Calculated properties

Crystal	Space group	Case	Functional	Remark	Result
SrSn5Te6	C2/m, monoclinic	-	PBEsol	-	theoretical bandgap energy 0.3 eV
NpNi2Si2	I4/mmm, tetragonal	neutral nickel monovacancy, cell size N_atoms = 40	LDA	-	near-Fermi-level density of states (DOS, window half-width ≈ 0.4 eV) 1.748 states/eV per atom; net spin magnetisation per cell 0.001 Bohr magnetons; highest spin magnetic moment among all atomic sites 3.143 Bohr magnetons
YAu6Al	C2/m	-	r²SCAN	without LO-TO splitting	top zone-centre optical mode 278 cm-1
Mn4Ir3PtSn4	P-43m, cubic	-	PBEsol	not the ground state	near-Fermi-level density of states (DOS, window half-width ≈ 0.4 eV) 0.812 states/eV per atom; electron spin polarization in an energy window around E_F -26.98 %; shear modulus (VRH average) 31.13 GPa; Young's modulus (Voigt–Reuss–Hill average) 86.49 GPa; ω_max(Γ) of the simulation cell 203.4 cm-1; highest spin magnetic moment among all atomic sites 3.492 Bohr magnetons
As2Se3	C2/m	Cu substituting for As (6-fold site), 1 in 12	rVV10	-	substitutional energy 0.8 eV
clinopyroxene CaZnGe2O6(001) surface	-	10.5 Å thick	r2SCAN+SOC	-	ionization potential 6.5 eV
BV2	P-3m1, trigonal	-	PET-MAD-S 1.6 (machine-learned potential)	-	average volume per atom 11 Å³/atom
BiAs3(0001) surface	R-3m, rhombohedral	3.7 Å thick	PBEsol	-	surface energy per unit area 0.2 J/m2
Fr2GeAs2	C2/c	neutral As vacancy, 30-atom cell	PBEsol	-	mean outward displacement of first-shell atoms from the defect site -0.092 Å; displacement d_max of the most displaced host atom 0.215 Å
SrRu2Ge2(101) surface	I4/mmm, tetragonal	11.9 Å thick	PBEsol	-	workfunction 4.6 eV
LuAlF6	Fm-3m, cubic	-	SevenNet-0 (machine-learned potential)	-	shear modulus (VRH average) 47.42 GPa; Young's modulus (Voigt–Reuss–Hill average) 122.7 GPa; elastic constant C11 244.4 GPa; elastic constant C12 26.74 GPa; elastic constant C44 25.10 GPa; ν (Hill average) 0.294
WTi2VC4	R-3m, rhombohedral	neutral carbon monovacancy (next to 3 Ti and 3 V), 32-atom cell, μ_i = μ_i(pure element)	r²SCAN	-	formation energy E_f 0.7 eV